First-principles data

rubidium monouranate (Rb2UO4) (space group I4/mmm)
functional: DFT-HSE06
a: 4.359 Å
c-axis lattice parameter: 13.97 Å
theoretical density: 5.916 g cm⁻³
mean nearest-neighbour (NN) spacing: 2.282 Å
shortest nearest-neighbor distance: 1.907 Å
measured: a = 4.345, c = 13.85 Å (tetragonal)

IrGa2 (space group P-62m), substitutional Sn on the Ga site (12-fold site), substitution level 1/18
functional: DFT-r2SCAN
a: 7.042 Å
c-axis lattice parameter: 3.202 Å
mean distance between the dopant and its 12 nearest neighbours: 2.902 Å
ΔV/V (per-atom volumes): 3.059 %

SrNi2Zn3 (space group P6/mmm)
functional: DFT-r2SCAN
a: 5.416 Å
c-axis lattice parameter: 3.867 Å

Y2HfIrSi2 (space group P-4m2)
functional: DFT-r2SCAN
a: 4.024 Å
c-axis lattice parameter: 7.463 Å
theoretical density: 8.309 g cm⁻³
mean nearest-neighbour (NN) spacing: 2.780 Å
avg. distance from Hf to its 8 NNs: 2.769 Å

ordered In0.8Al0.2Sb (space group F222), substitutional Mg on the In site (site 2 of 2), substitution level 1/12
functional: DFT-r2SCAN
a: 6.445 Å
lattice parameter b: 6.483 Å
c-axis lattice parameter: 32.40 Å
mean distance between the dopant and its 4 nearest neighbours: 2.796 Å
ΔV/V (per-atom volumes): -0.340 %

BaCa2Mg2Sn2 (space group R-3m), substitutional Zn on the Mg site, substitution level 1/8
functional: DFT-r2SCAN
a: 5.060 Å
c-axis lattice parameter: 29.21 Å
mean distance between the dopant and its 6 nearest neighbours: 3.037 Å
ΔV/V (per-atom volumes): -0.882 %

MnCo3Al2 (space group P-3m1), substitutional Ga on the Al site (site 3 of 3), substitution level 1/12
functional: DFT-r2SCAN
remark: doubtful
a: 4.015 Å
c-axis lattice parameter: 9.854 Å
mean distance between the dopant and its 8 nearest neighbours: 2.455 Å
ΔV/V (per-atom volumes): 0.466 %

Ti2Ru (space group P4/mmm), substitutional Ag on the Ru site, substitution level 1/8
functional: DFT-r2SCAN
a: 3.081 Å
c-axis lattice parameter: 9.808 Å
mean distance between the dopant and its 8 nearest neighbours: 2.727 Å
ΔV/V (per-atom volumes): 1.238 %

Ag4Al3 (space group I4/mmm)
functional: DFT-r2SCAN
a: 2.859 Å
c-axis lattice parameter: 28.25 Å
theoretical density: 7.370 g cm⁻³
mean nearest-neighbour (NN) spacing: 2.797 Å
shortest nearest-neighbor distance: 2.775 Å

Sn3Ge5S3Te5 (space group Pm)
functional: r2SCAN+rVV10
a: 8.801 Å
lattice parameter b: 4.108 Å
c-axis lattice parameter: 11.99 Å
cell angle beta (conventional cell): 98.41 deg

Ti3NbRu4 (space group P4/mmm)
functional: DFT-r2SCAN
a: 3.081 Å
c-axis lattice parameter: 12.41 Å

ordered Sn0.375Ge0.5625Si0.0625 (space group Cm)
functional: DFT-r2SCAN
a: 15.81 Å
lattice parameter b: 4.214 Å
c-axis lattice parameter: 14.65 Å